DFT results

Task: estimate the PBEsol on r2SCAN+rVV10 geometries result for a shorted metal-ferroelectric-metal structure of Pca2_1 Hf0.5Zr0.5O2(001) with Mo(110) as top and bottom electrodes (8-cation-layer film, cation-ordered, strained bcc Mo electrodes matching the film, abrupt single domain, cubic fluorite taken as zero polarization, Pt in place of Mo in the top electrode's first plane, the top interface at the head of P) (remark: not checked against measurements; an electrode reconstructed).
Answer: shift of the top interface's electron barrier from the unmodified interface's 1.61 eV

Q: What does hybrid DFT (HSE06) give for C on O's site in rutile SnO2 (P42/mnm) (net spin 0 μB at charge +4 and 1 μB at charge +3, in a metastable form at charge +4 and +3) (remark: it has rearranged away from the named sites; one charge is never the lowest (negative U); the same atoms are lower as another defect)?
A: The transition level above valence band (+4/+3) is 1.90 eV and the transition level below conduction band (+4/+3) is 0.96 eV.

Task: estimate the r2SCAN-D4//ωB97X-D3(BJ) result for the gas-phase dissociative ionization e⁻ + ScCl2(NHtBu) → ScCl2⁺ + NHtBu + 2 e⁻ (remark: not checked against measurements).
Answer: thermochemical threshold energy at 0 K 11.06 eV

Q: What does ωB97X-D3(BJ) give for the bimolecular gas-phase exchange Ti(CH3)Cl3 + AlH(CH3)2 → TiH(CH3)Cl2 + Al(CH3)2Cl?
A: The Ti-Cl distance (reacting bond in the first reactant) is 2.17 Å, the Ti-Cl Mayer bond order (reacting bond in the first reactant) is 1.15, the Hirshfeld charge on the Ti in the first reactant is 0.45 e, the Al-H distance (reacting bond in the second reactant) is 1.59 Å, the Al-H Mayer bond order (reacting bond in the second reactant) is 0.94 and the Hirshfeld charge on the Al in the second reactant is 0.55 e.

Task: estimate the r2SCAN on r2SCAN+rVV10 geometries result for reacted RuO4 (inserted into a surface Si-Si bond) on clean Si(100)-p(2×2) with buckled dimers (coverage 0.85 × 10¹⁴ cm⁻²) (remark: other products may be lower).
Answer: shift of the vacuum level by the adsorbate (relative to the adsorbate-free surface) 0.79 eV

Q: What does DFT (r2SCAN) give for Fe in an interstitial position in α-aluminium oxide (N↑ − N↓ equivalent to 2 μB at q = +2 and 3 μB at q = +1, higher-lying local minimum at q = +2) (remark: a lower electronic state was found; this method missed its lab check)?
A: The transition level above valence band (+2/+1) is 3.30 eV and the transition level below conduction band (+2/+1) is 3.85 eV.

Task: estimate the LAK on r2SCAN geometries result for an O atom (bonded to 2 In, 1 Ga and 1 Zn; 3.65 Å from the defect) at an O vacancy holding one H (charge -1; as H on metal; the missing O was bonded to 1 In, 1 Ga and 2 Zn; nearest metals Zn at 1.6 Å, Ga at 1.7 Å, Zn at 2.0 Å, In at 2.6 Å and Zn at 3.2 Å) in amorphous In-Ga-Zn-O (In:Ga:Zn = 4:2:3) (remark: such values missed their lab check; a learned potential made the glass; it may ionize in a larger cell; metals trap two of the electrons, and in HSE06 such forms are almost never as stable as charge +1).
Answer: quadrupole coupling C_Q of ¹⁷O -2.54 MHz

Task: estimate the PBEsol ΔSCF on r2SCAN+rVV10 geometries result for a C atom (in C4H12N2Zr; bonded to 3 H and N; one of 4 alike) of the adsorbed product of the step O-H* + O-Zr(NMe2)3* → (O)2Zr(NMe2)2* + HNMe2 (earlier: Zr(NMe2)4 binds at O-H and loses NMe2 as HNMe2) on a-InGaZnO4 functionalized with OH at 6.9 groups/nm² (coverage 0.86 × 10¹⁴ cm⁻²) (remark: its lab check passed, but had no case like this; one small patch, and a learned potential made the glass; the surface is metastable, as it has a lower form; the product may have lower forms).
Answer: core-level C 1s binding energy (from the vacuum level of the adsorbate-free surface, calibrated to one measured line) 290.01 eV

Q: What does RPBE//r2SCAN+rVV10 give for the ligand transfer F* + Htfac → tfac* + HF (tfac = trifluoroacetylacetonate), which hands tfac to a top Si atom (originally bonded to 3 O and 1 F) on SiO2(101) (α-cristobalite) with 4.9 F nm⁻² (cell area 1.63 nm²) (remark: r2SCAN+rVV10 missed its lab check on barriers)?
A: The activation barrier (from the adsorbed state) is 1.60 eV, the transition-state energy (relative to the separated reactants) is 1.87 eV and the reverse barrier (from the adsorbed products) is 0.06 eV.

Task: estimate the HSE06 on r2SCAN geometries result for a Zn atom (bonded to 4 O; 3.59 Å from the defect) at interstitial H (charge -1; as H on metal; nearest metals Zn at 1.6 Å, Zn at 1.7 Å, In at 2.9 Å, In at 3.3 Å and Zn at 3.6 Å) in amorphous indium-zinc oxide (2:1 In:Zn) (remark: such values missed their lab check; a learned potential made the glass; usually not the lowest form at this charge; includes a lasting rearrangement of the glass).
Answer: quadrupole coupling C_Q of ⁶⁷Zn 22.2 MHz

Q: What does RPBE//r2SCAN+rVV10 give for the ligand transfer F* + Hacac → acac* + HF, which hands acac to a top Li atom (originally bonded to 5 F) on (100) LiF surface (cell area 1.18 nm²) (remark: r2SCAN+rVV10 missed its lab check on barriers; a higher saddle may lie on the way; a lower path may exist; other bonds change too; the barrier may be largely the molecule's release from another site; the saddle may be that of another motion)?
A: The reverse barrier (from the adsorbed products) is 0.27 eV.

Task: estimate the r2SCAN+rVV10 result for the etch step (*N)2(*NH)Ti(NH2) + HF(g) → (*N)2(*NH)TiF + NH3(g) (HF replacing NH2; Ti in place of the reacting Si atom) on (0001) face of beta-Si3N4 carrying 6.0 NH2 and 6.0 NH groups per square nanometer (in-plane cell area of 1.50 nm²) (remark: this method missed its lab check on barriers; a higher saddle may lie on the way; the saddle covers only a later part of the step; the saddle covers only part of the step).
Answer: reverse barrier (from the adsorbed products) 0.20 eV